{"formula": "Sc4CSeS2", "sg": "I4/mmm", "xc": "DFT (LDA)", "remark": "doubtful: the cell and its end members may not have kept one structure", "mixing energy relative to Sc4CS3 and Sc4CSe3 in the I4/mmm structure [meV atom⁻¹]": 2.408}